{"formula": "amorphous Ga-Zn oxide (Ga:Zn = 2:1)", "case": "Ga atom (bonded to 5 O at 1.85 to 1.98 Å), defect-free, quenched sample 5", "xc": "r²SCAN with semicore states", "remark": "such values missed their lab check; a learned potential made the glass", "⁷¹Ga quadrupole coupling constant (C_Q) [MHz]": 30.4}
{"formula": "monoclinic ZrO2", "case": "Cl–Sc defect pair (ClO–ScZr), charge -1, spin 1/2, on the O site with 3 Zr at a mean 2.09 Å, about C1 symmetry, nucleus: Zr with 6 O at 2.11 to 2.28 Å and 1 Cl at 2.44 Å, with the most spin", "xc": "PBEsol on HSE06 geometries", "net spin within the atom's Voronoi cell [electrons]": 0.281}
{"formula": "amorphous HfO2 film on a monolayer of WS2", "case": "Hf atom (bonded to 7 O at 2.01 to 2.39 Å; 2.9 Å from the defect's centre; 2.5 Å into the amorphous HfO2 from the interface) at interstitial H (charge +1; 0.5 Å into the amorphous HfO2 from the interface) in a stack", "xc": "PBEsol ΔSCF on HSE06+D3(BJ) geometries", "remark": "atoms' shifts narrowly missed their lab check; one small model of the interface; the frozen core made Hf's shifts 21% too large in test molecules", "defect-induced shift in the Hf 4f binding energy of the same atom [eV]": 0.58, "Hf 4f ΔBE, initial-state part (with defect minus without, same atom) [eV]": 0.58, "final-state (screening) contribution to the Hf 4f binding energy shift relative to the same atom in the defect-free structure [eV]": 0.00}
{"formula": "P substituting for Ru at the coincidence interface of RuAl(110) with Ti(0001)", "case": "one solute atom per 1.26 nm², matched at 10:18 surface cells, rotated by 5.3°, Ti strained by -2.2% and -4.2%", "xc": "RPBE", "remark": "the same calculation in r2SCAN missed its lab check; an idealized interface, with no sites tried inside the Ti; the conductor would break within itself first", "Rice-Wang embrittlement energy per solute atom, signed negative for embrittlers and positive for cohesion enhancers, solute ending up on the Ti fracture surface [eV]": -2.10}
{"formula": "Ir(CH2CHCH2)(ads) → Ir(CH2CHCH)(ads) + H(ads) on the Ir(100) surface", "xc": "rev-vdW-DF2", "length of the breaking C-H bond in the transition state [Å]": 1.53, "TS imaginary mode frequency with a frozen slab (absolute value) [cm-1]": 779, "net Bader charge of the adsorbate at the transition state [e]": -0.08, "ZPE correction to Ea,fwd [eV]": -0.11}
{"formula": "reaction SiH2I2* → SiH2I* + I* on Si-terminated tetragonal MoSi2(112) precovered with 4.0 PF3 per nm²", "case": "1.24 nm² cell", "xc": "harmonic transition-state theory on r²SCAN+rVV10//rev-vdW-DF2", "remark": "the same calculation in rev-vdW-DF2 missed its lab check on clean surfaces' barriers; the surface itself rearranges; the layer rearranges into a lower form than its reference; an adsorbed state may be short-lived; the layer has a lower arrangement that the search missed; counts from the reactant's rearranged layer; the top may be too high, as its layer is in a higher form than the reactant's; the search may have missed a lower arrangement of the layer; only an estimate, as no saddle converged", "log10 of the rate constant of the forward reaction in s⁻¹ at 200 °C": 9.2, "log10 of the rate constant of the forward reaction in s⁻¹ at 300 °C": 9.6, "log10 of the rate constant of the forward reaction in s⁻¹ at 400 °C": 9.9}
{"formula": "Pd_5/m-HfO2(-111) with 2.3 terminal OH/nm² and 2.3 bridging OH/nm²", "case": "lowest flat-lying form", "xc": "r²SCAN+rVV10", "min. d(Pd–Pd), intracluster [Å]": 2.54, "closest contact with a surface O atom [Å]": 2.10, "total Bader charge of the cluster [e]": 0.03, "total Hirshfeld spin moment of the cluster [Bohr magnetons]": 0.1, "cluster/support interaction energy with the isolated cluster kept at its adsorbed geometry (positive for attraction) [eV]": 5.20}
{"formula": "Ru", "sg": "Fm-3m", "case": "in tension along [110], other stresses relaxed", "xc": "DFT-PBEsol", "remark": "the same calculation in r2SCAN missed its lab check; in r2SCAN an instability sets in before the peak", "ideal tensile strength (first maximum of the true stress) [GPa]": 40.9}
{"formula": "vacuum-separated ZrO2 (101) slab containing 6 cation planes and constructed from the tetragonal structure (space group P42/nmc)", "case": "indexed on a 3.6 × 3.6 × 5.2 Å cell, with 2 H2O taken up on each face, doped with 1 Al for Zr and 1 interstitial H per 45 Å² cell, dopants in the middle layers", "xc": "r²SCAN on r²SCAN+rVV10 geometries", "remark": "not checked against measurements; the doped film is only metastable; sensitive to the arrangement of H", "absolute change on doping in the vacuum-level difference between the two faces [eV]": 0.11}
{"formula": "interstitial O near the interface of amorphous Al2O3 on amorphous InGaZn4O7", "case": "0.1 Å into the amorphous Al2O3 from interface 1, bonded to 2 O at charge +2, bonded to 2 Al + 3 Zn at charge -2", "xc": "DFT-HSE06", "remark": "one site in one model; a metastable level; includes a wider rearrangement of the stack; the defect moves or rebonds away from this site; not converged with the cell's size; this method missed its lab check", "(-1/-2) charge transition level above the a-InGaZn4O7 VBM [eV]": 1.18, "CTL (-1/-2) depth below the a-InGaZn4O7 CBM [eV]": 1.29, "(-1/-2) charge transition level above the a-Al2O3 VBM [eV]": 1.04, "CTL (-1/-2) depth below the a-Al2O3 CBM [eV]": 4.40}
{"formula": "rutile GeO2", "sg": "P42/mnm", "case": "Cu atom occupying a Ge lattice site (CuGe), charge +1, spin 2, about C2v symmetry, nucleus: O with 3 Ge at 1.87 to 1.90 Å, 4.34 Å from the atom with the most spin, mean of 2 alike", "xc": "DFT-HSE06", "local p-channel spin population (PAW-sphere projection) [electrons]": 0.015}
{"formula": "the aqueous cleavage of the Si-O bond of SiF-O at a bridgehead of the cage Si(OSiH2O)3SiH (a cluster model of SiO2) by H3PO4", "case": "3 further explicit waters, etchant at 1 mol/L, associative path", "xc": "PBE0-D3(BJ)/SMD//B3LYP-D4", "remark": "this method missed its lab check", "Gibbs free energy of association of the separated reactants into the reactant complex at 25 °C [kJ/mol]": 32.8, "G(TS1) − G(separated reactants) for Si–O formation at 25 °C [kJ/mol]": 61.3, "free energy ΔG of the reaction intermediate referenced to infinitely separated reactants (adduct, 25 °C) [kJ/mol]": 46.7, "Gibbs free energy of TS2 (Si–O bond cleavage with H transfer) relative to the separated reactants at 25 °C [kJ/mol]": 57.5, "G_rel of the product complex (25 °C, reference: infinitely separated reactants) [kJ/mol]": 8.6}
{"formula": "zinc-blende GaAs", "sg": "F-43m", "case": "N on As's site next to O on As's site, charge 0, spin 1/2, about Cs symmetry, nucleus: Ga with 1 N at 2.03 Å and 3 As at 2.48 to 2.50 Å, 3.38 Å from the atom with the most spin", "xc": "DFT-HSE06", "remark": "this charge is never the stable one; the isotropic part lacks core polarization", "⁶⁹Ga principal hyperfine coupling constant (smallest in magnitude) [MHz]": 75.6, "middle principal value of A(⁶⁹Ga) by magnitude [MHz]": 77.0, "gallium-69 hyperfine parameter along the principal axis of strongest coupling [MHz]": 89.8}
{"formula": "the gas-phase dissociation WCl5(thf) → WCl5 + THF", "case": "thf: tetrahydrofuran", "xc": "B2GP-PLYP-D3(BJ)//ωB97X-D3(BJ)", "remark": "not checked against measurements", "bond dissociation energy at 0 K [eV]": 1.18}
{"formula": "CuCl(110) slab", "case": "reaction Cu(CH3)* → Cu vacancy + Cu(CH3)(g) at a top Cu atom (originally bonded to 3 Cl), 1.60 nm² cell", "xc": "rev-vdW-DF2//r²SCAN+rVV10", "remark": "not checked against measurements; the whole slab distorted, so it may not be the real surface", "E_des of the etch product [eV]": 2.06}
{"formula": "SrF2", "sg": "Fm-3m", "case": "fluorite-type structure, in tension along [111], other stresses relaxed", "xc": "DFT-r2SCAN", "Cauchy stress at 15% tensile strain [GPa]": 7.15, "Cauchy stress at 17.5% tensile strain [GPa]": 7.10, "Cauchy stress at 20% tensile strain [GPa]": 6.84}